Relaxed structures from a DFT study of vanadium (V, which isn't a vacancy) on Al's site in GaAlSb2 (P-4m2)

They can include metastable forms and reference structures, such as a clean host or a free molecule. Learned potentials proposed many of the starting structures, and made any amorphous part.

A periodic cell (Al11Ga12Sb24V, charge -4, net moment 2 μB), relaxed in DD-RSH-CAM with forces of up to 0.11 eV/Å left:
48
Lattice="-4.3383 -8.6766 -6.1288 4.3383 -8.6766 6.1288 -8.6766 4.3383 6.1288" pbc="T T T"
Al -6.512 -6.523 -3.129
Al -2.161 -10.753 -3.018
Sb -2.225 -12.994 -1.636
Sb -6.458 -4.374 -1.581
Sb -6.458 -8.652 -1.544
Sb -2.123 -8.622 -1.513
Sb -2.142 -4.357 -1.482
Ga -0.066 -13.054 -0.054
Ga -8.64 -8.661 0.008
Ga -4.254 -8.719 0.027
Ga 0.001 -8.733 0.038
Ga -8.597 -4.326 0.009
Ga -4.291 -4.283 0.02
Ga -0.002 -4.258 0.048
Sb -0.087 -15.191 1.459
Sb -0.017 -10.919 1.537
Sb -4.342 -6.498 1.519
Sb 0.001 -6.501 1.498
Sb -8.645 -2.198 1.541
Sb -4.382 -10.891 1.575
Sb -8.684 -6.491 1.565
Sb -4.336 -2.138 1.598
Sb 0.023 -2.09 1.573
Al -2.144 -6.493 3.023
V -10.9 -2.131 2.981
Al -6.526 -10.865 3.113
Al -2.167 -10.867 3.053
Al 2.12 -10.923 3.1
Al -6.488 -6.513 3.073
Al -6.512 -2.152 3.06
Al -2.141 -2.14 3.075
Sb -2.126 -8.664 4.533
Sb 2.137 -8.692 4.487
Sb -6.505 -13.032 4.637
Sb -6.494 -8.68 4.612
Sb -6.517 -4.33 4.581
Sb -2.176 -4.334 4.572
Sb -6.518 0.016 4.597
Ga 0.04 -8.67 6.145
Ga 4.272 -8.651 6.092
Ga 0.004 -4.367 6.142
Ga -4.255 -8.72 6.153
Ga -4.343 -4.352 6.153
Sb -4.401 -6.531 7.685
Sb -0.081 -6.512 7.706
Sb -4.348 -2.171 7.688
Al -2.229 -6.494 9.209
Al -6.53 -2.167 9.155

A periodic cell (Al11Ga12Sb24V, charge -1, net moment 3 μB), relaxed in DD-RSH-CAM:
48
Lattice="-4.3383 -8.6766 -6.1288 4.3383 -8.6766 6.1288 -8.6766 4.3383 6.1288" pbc="T T T"
Al -6.483 -6.508 -3.118
V -2.155 -6.452 -2.893
Sb -6.497 -4.354 -1.563
Sb -2.178 -13.057 -1.542
Sb -2.167 -8.808 -1.529
Sb -6.493 -8.659 -1.544
Sb -2.173 -4.144 -1.458
Ga -0.018 -13.059 0.011
Ga -4.317 -8.715 0.002
Ga -0.022 -8.725 -0.005
Ga -8.652 -4.331 -0.01
Ga -4.348 -4.291 0.02
Ga -0.006 -4.284 0.025
Sb 0.034 -15.207 1.532
Sb 0.007 -10.876 1.538
Sb -8.668 -6.515 1.519
Sb -4.324 -6.509 1.505
Sb -0.004 -6.51 1.487
Sb -8.694 -2.195 1.521
Sb -4.362 -10.862 1.559
Sb -4.342 -2.141 1.569
Sb 0.028 -2.135 1.563
Al -6.494 -6.52 3.05
Al -2.156 -6.497 3.042
Al -6.537 -2.165 3.042
Al -6.526 -10.862 3.089
Al -2.166 -10.847 3.065
Al 2.166 -10.779 3.061
Al -10.824 -6.57 3.075
Al -2.151 -2.153 3.071
Sb -6.517 -13.035 4.604
Sb -6.514 -8.677 4.596
Sb -2.171 -8.663 4.571
Sb 2.155 -8.637 4.576
Sb -6.52 -4.345 4.575
Sb -2.169 -4.331 4.579
Sb -6.525 -0.004 4.59
Ga -4.327 -8.718 6.132
Ga -0.009 -8.672 6.126
Ga 4.314 -8.657 6.129
Ga -4.346 -4.348 6.113
Ga -0.007 -4.341 6.134
Ga -4.335 0 6.109
Sb -4.348 -6.521 7.644
Sb -4.335 -2.174 7.644
Sb -0.019 -6.511 7.666
Al -2.189 -6.509 9.196
Al -6.523 -2.166 9.16

A periodic cell (Al11Ga12Sb24V, charge -1, atomic moments summing to 2.4 μB), relaxed in r2SCAN+rVV10:
48
Lattice="-4.3383 -8.6766 -6.1288 4.3383 -8.6766 6.1288 -8.6766 4.3383 6.1288" pbc="T T T"
Al -6.469 -6.498 -3.103
V -2.155 -6.488 -2.897
Sb -2.174 -13.039 -1.527
Sb -2.168 -8.793 -1.539
Sb -6.494 -8.661 -1.539
Sb -6.504 -4.342 -1.54
Sb -2.182 -4.203 -1.519
Ga -0.015 -17.313 0.011
Ga -0.009 -13.055 0.014
Ga -4.317 -8.701 -0.004
Ga -0.017 -8.715 -0.015
Ga -8.666 -4.318 0.004
Ga -4.334 -4.302 0
Ga -0.026 -4.298 -0.004
Sb -4.35 -10.859 1.535
Sb -0.001 -10.869 1.526
Sb -8.673 -6.513 1.508
Sb -4.33 -6.503 1.5
Sb -0.001 -6.508 1.478
Sb -4.349 -2.149 1.544
Sb 0.011 -2.142 1.524
Sb 0.084 -15.187 1.562
Sb -8.741 -2.191 1.552
Al -2.157 -6.494 3.045
Al 2.156 -6.503 3.05
Al -6.545 -2.168 3.046
Al -6.515 -10.867 3.083
Al -2.166 -10.837 3.07
Al -10.842 -6.565 3.058
Al -6.501 -6.524 3.055
Al -2.161 -2.154 3.059
Sb -6.515 -13.035 4.615
Sb -6.509 -8.685 4.604
Sb -2.172 -8.656 4.593
Sb 2.162 -8.65 4.595
Sb -6.508 -4.345 4.589
Sb -2.17 -4.327 4.591
Sb -6.524 -0.005 4.604
Ga -4.334 -8.723 6.145
Ga -0.006 -8.667 6.129
Ga -4.337 -4.348 6.123
Ga -0.007 -4.347 6.131
Ga -4.332 0.001 6.112
Sb -4.342 -6.521 7.639
Sb -4.335 -2.172 7.642
Sb -0.01 -6.51 7.668
Al -2.184 -6.512 9.2
Al -6.512 -6.447 9.184
